Computed values

Calculations on the reaction [CHO2]* + HfCl4 → Cl* + [CHO2]HfCl3* at a full inhibitor layer of HCOOH (bound by HCOOH + OH* → CHO2* + H2O; 6.7 per nm²) on amorphous HfO2 surface bearing 6.7 OH groups per nm² (surface cell area 1.19 nm², p = 10 Pa) with transition-state theory on rev-vdW-DF2//r2SCAN+rVV10 (remark: not checked against measurements; from a constrained structure, not a true saddle; in the adsorbed product the ligand only bridges to the surface; no saddle was found; one patch of a glass that a learned potential made; the product can fall back, so it assumes a further step that takes 1 s; with estimated vibrations) yield a base-10 logarithm of the per-site net rate in s⁻¹ at 150 °C, assuming no competing reactions of -3.9, a base-10 logarithm of the per-site net rate in s⁻¹ at 250 °C, assuming no competing reactions of -5.7 and a base-10 logarithm of the per-site net rate in s⁻¹ at 350 °C, assuming no competing reactions of -6.9.

With transition-state theory on r2SCAN+rVV10, we obtain for the reaction SiC4H11* → C4H9* + SiH* + H* at a full inhibitor layer of butylsilane (bound by SiH3(nBu) → SiC4H11* + ½ H2; 6.1 per nm²) on bare Cu(111) (1.48 nm² cell) (remark: this method missed its lab check on layers' densities and losses; a higher saddle may lie on the way; a surface atom is also pulled from its site; other bonds change too; the product can fall back, so it assumes a further step that takes 1 s; the products may lie far above their lowest places; with estimated vibrations) a base-10 logarithm of the per-site net rate in s⁻¹ at 150 °C, assuming no competing reactions of -17.6, a base-10 logarithm of the per-site net rate in s⁻¹ at 250 °C, assuming no competing reactions of -14.4, a base-10 logarithm of the per-site net rate in s⁻¹ at 350 °C, assuming no competing reactions of -12.2 and a base-10 logarithm of the per-site net rate in s⁻¹ at 450 °C, assuming no competing reactions of -10.6.

Calculations on the reaction [C4H9S]* + GaMe3 → Me* + [C4H9S]GaMe2 (GaMe3 = trimethylgallium) at a full inhibitor layer of butanethiol (bound by BuSH → C4H9S* + ½ H2; 5.6 per nm²), less one molecule per cell, on bare TiN(100) (1.78 nm² cell, gas at 10 Pa) with transition-state theory on rev-vdW-DF2//r2SCAN+rVV10 (remark: not checked against measurements; from a constrained structure, not a true saddle; in the adsorbed product the ligand only bridges to the surface; the products lie above the transition state; the reference layer relaxed to a lower form; the separated products may be too high; the top may be a constrained point on the way into the layer; with estimated vibrations) yield a base-10 logarithm of the per-site net rate in s⁻¹ at 150 °C, assuming no competing reactions of -13.1, a base-10 logarithm of the per-site net rate in s⁻¹ at 250 °C, assuming no competing reactions of -9.5 and a base-10 logarithm of the per-site net rate in s⁻¹ at 350 °C, assuming no competing reactions of -7.3.

With transition-state theory on optB88-vdW//r2SCAN+rVV10, we obtain for the reaction [C4H10O2Si]H* + Ru(EtCp)2 → [C4H10O2Si]Ru(EtCp)* + EtCpH (Ru(EtCp)2 = bis(ethylcyclopentadienyl)ruthenium) at a full inhibitor layer of butyltrihydroxysilane (bound by Si(nBu)(OH)3 + H* → SiC4H11O2* + H2O; 2.8 per nm²) on amorphous SiO2 surface bearing 4.1 OH groups per nm² (surface cell area 1.45 nm², p = 10 Pa) (remark: not checked against measurements; one patch of a glass that a learned potential made; the slab has a lower form; with estimated vibrations) a base-10 logarithm of the per-site net rate in s⁻¹ at 150 °C, assuming no competing reactions of -13.5, a base-10 logarithm of the per-site net rate in s⁻¹ at 250 °C, assuming no competing reactions of -10.6 and a base-10 logarithm of the per-site net rate in s⁻¹ at 350 °C, assuming no competing reactions of -9.2.

With transition-state theory on optB88-vdW//r2SCAN+rVV10, we obtain for the reaction SiC4H10* + SiC4H9* + H* → Si2C4H11* + C4H9* at a full inhibitor layer of butylsilane (bound by SiH3(nBu) → SiC4H10* + H2; 6.3 per nm²) on clean (0001) surface of ruthenium (1.57 nm² surface unit cell) (remark: r2SCAN+rVV10 missed its lab check on layers' densities and losses; the product can fall back, so it assumes a further step that takes 1 s; the products may lie far above their lowest places; with estimated vibrations) a base-10 logarithm of the per-site net rate in s⁻¹ at 150 °C, assuming no competing reactions of -22.5, a base-10 logarithm of the per-site net rate in s⁻¹ at 250 °C, assuming no competing reactions of -18.2, a base-10 logarithm of the per-site net rate in s⁻¹ at 350 °C, assuming no competing reactions of -15.3 and a base-10 logarithm of the per-site net rate in s⁻¹ at 450 °C, assuming no competing reactions of -13.2.

With transition-state theory on r2SCAN+rVV10, we obtain for the reaction Si(OH)(OtBu)3 → Si(OtBu)3* + OH* (Si(OH)(OtBu)3 = tris(tert-butoxy)(hydroxy)silane) at a full inhibitor layer of aniline (bound by aniline → C6H6N* + ½ H2; 2.7 per nm²) on bare W(110) (1.48 nm² cell, gas at 10 Pa) (remark: not checked against measurements; from a constrained structure, not a true saddle; the product can fall back, so it assumes a further step that takes 1 s; with estimated vibrations) a base-10 logarithm of the per-site net rate in s⁻¹ at 150 °C, assuming no competing reactions of -11.1, a base-10 logarithm of the per-site net rate in s⁻¹ at 250 °C, assuming no competing reactions of -10.6 and a base-10 logarithm of the per-site net rate in s⁻¹ at 350 °C, assuming no competing reactions of -11.5.